Computed values

- Be1 O2 Zn1 in I$\bar{4}$2d: Boltzmann equation in r2SCAN relative coherence contribution to the lattice thermal conductivity at room temperature (BTE, r2SCAN) 1.00 %, κ$_L$ anisotropy (max/min) at room temperature from the r²SCAN phonon BTE 1.20, smallest principal value of the lattice thermal conductivity tensor at room temperature from the Boltzmann transport equation with r²SCAN 23.44 W m-1 K-1, ⟨Γ/ω⟩ (phonon BTE, r2SCAN, 300 K) 0.90 %, average κ$_L$ (r2SCAN, 300 K) 26.6 W m-1 K-1
- As1 Ga1 Mg2 N4 in Pmn2$_1$: Boltzmann equation in r2SCAN relative coherence contribution to the lattice thermal conductivity at room temperature (BTE, r2SCAN) 0.39 %, κ$_L$ anisotropy (max/min) at room temperature from the r²SCAN phonon BTE 1.45, smallest principal value of the lattice thermal conductivity tensor at room temperature from the Boltzmann transport equation with r²SCAN 45.75 W m-1 K-1, mean relative phonon linewidth at room temperature (r2SCAN) 0.5 %, average κ$_L$ (r2SCAN, 300 K) 59.5 W m-1 K-1
- MgHfO3 in R3c: Boltzmann equation in r2SCAN relative coherence contribution to the lattice thermal conductivity at room temperature (BTE, r2SCAN) 2.29 %, κ$_L$ anisotropy (max/min) at room temperature from the r²SCAN phonon BTE 1.19, smallest principal value of the lattice thermal conductivity tensor at room temperature from the Boltzmann transport equation with r²SCAN 11.36 W m-1 K-1, ⟨Γ/ω⟩ (phonon BTE, r2SCAN, 300 K) 1.33 %, average κ$_L$ (r2SCAN, 300 K) 12.1 W m-1 K-1
- ordered Ga$_{0.5}$Al$_{0.5}$Sb in R3m: Boltzmann equation in r2SCAN+rVV10 relative coherence contribution to the lattice thermal conductivity at room temperature (BTE, r2SCAN) 0.13 %, κ$_L$ anisotropy (max/min) at room temperature from the r²SCAN phonon BTE 1.08, smallest principal value of the lattice thermal conductivity tensor at room temperature from the Boltzmann transport equation with r²SCAN 38.12 W m-1 K-1, ⟨Γ/ω⟩ (phonon BTE, r2SCAN, 300 K) 0.39 %, average lattice thermal conductivity at room temperature (r2SCAN+rVV10) 40.16 W m-1 K-1